crystal  case  theory  remark  slope of the formation energy with tensile biaxial strain in the (001) plane (charge 0) [meV/%]  slope of the formation energy with tensile strain under uniaxial stress along [100] (charge 0) [meV/%]
theta-Al2O3  interstitial H paired with an Al vacancy defect, in its lowest form at each charge  HSE06  the supercell may bias an open shell's anisotropy; not checked against measurements  97  -23